| formula | functional | z(Zn) − z(top atoms of clean surface) [Å] | Zn displacement from the ideal lattice site [Å] | Zn–Ta NN distance [Å] | Bader charge on Zn [e] | maximum displacement of the host atoms [Å] |
|---|---|---|---|---|---|---|
| Zn substituted for one N atom 4.8 Å below the N-terminated ε-TaN(10-11) surface | rev-vdW-DF2 | -4.68 | 0.17 | 2.29 | -0.81 | 0.31 |